{"compound": "rhombohedral sodium iridium fluoride (NaIrF6)", "space_group": "R-3", "system": "uniaxial [1-100] strain of -1.5%", "method": "r²SCAN", "remark": "doubtful: the cells may be in different spin or electronic states, so their differences needn't come from the stated change; without LO-TO splitting", "highest Γ-point phonon frequency [cm^-1]": 670}
{"compound": "tetragonal intermetallic LaAuZn2Ga", "space_group": "I-4m2", "method": "GGA-PBEsol", "remark": "without LO-TO splitting", "highest Γ-point phonon frequency [cm^-1]": 223}